shorted capacitor of polar (Pca21) Hf0.5Zr0.5O2 (001) on Ti-ended TiN(111) and under W(110), 8 cation planes thick, ordered alloy, rock-salt TiN and bcc W strained to fit the film, abrupt single-domain model, polarization counted from cubic fluorite, polarized away from the top interface, at the interface that the polarization points toward by r2SCAN+rVV10 (remark: not checked against measurements; the film became distorted at an interface; the film reconstructed here) -> areal density of Zr(film)–Ti(electrode) contacts 13.9 per nm², minimum d(Zr–Ti) across the interface (film Zr, electrode Ti) 2.89 Å, mean separation of film Zr and electrode Ti atoms in contact across the interface 3.37 Å
(001)-oriented polar orthorhombic Hf0.5Zr0.5O2 (space group Pca2_1) between short-circuited titanium-terminated TiN(111) electrodes, 8 cation planes thick, ordered alloy, rock-salt TiN strained to fit the film, abrupt single-domain model, polarization counted from cubic fluorite, with 1/2 O added for each outermost cation at its top interface, polarized away from the top interface, at the interface that the polarization points toward by r2SCAN+rVV10 (remark: not checked against measurements; the film became distorted at an interface; the film reconstructed here) -> areal density of Zr(film)–Ti(electrode) contacts 13.9 per nm², minimum d(Zr–Ti) across the interface (film Zr, electrode Ti) 2.87 Å, mean separation of film Zr and electrode Ti atoms in contact across the interface 3.37 Å